DFT results

| Formula | Symmetry | Case | Theory | Remark | Result | experiment |
|---|---|---|---|---|---|---|
| WMo | Cmmm | (010) surface, 9.0 Å film | PBEsol | - | WF 4.8 eV | - |
| orthorhombic I2SSb2Se | Pmn21 | neutral lithium interstitial (Li_i), 24-atom cell, chemical potentials of the pure elements | PBEsol+D3 | doubtful: it includes the strain energy of another functional's geometry | formation energy -0.9 eV | - |
| ZrCoBi | F-43m | - | PBE | doubtful: it includes the strain energy of another functional's geometry | E_form -0.4 eV/atom | - |
| monoclinic K3O4Sb | P2/c | - | MACE-MPA-0+D3(BJ) (machine-learned potential) | - | E_form -1.8 eV/atom | - |
| Sb | - | (0001)-oriented film, thickness ≈ 15 Å | PBE | - | N(E) within ~0.2 eV of E_F 0.114 states/eV per atom | - |
| stannite-type Cu2GeS4Zn | - | neutral vacant copper site (Va_Cu), 32-atom cell, chemical potentials of the pure elements | optB88-vdW | doubtful: it includes the strain energy of another functional's geometry | formation energy 0.6 eV | - |
| 1T-HfS2 | - | 2D sheet, 1 layer thick | revPBE | doubtful: it includes the strain energy of another functional's geometry | E_form -1.6 eV/atom | - |
| bixbyite In2O3 | Ia-3 | cerium replacing indium (Ce_In) (site 2 of 2), site fraction 1/16 | r2SCAN | - | theoretical max. energy gap near E_F 1.787 eV; theoretical energy separation between the highest filled and lowest empty states 0.000 eV | undoped In2O3 (Ia-3): band gap 2.7 eV (300 K, indirect) |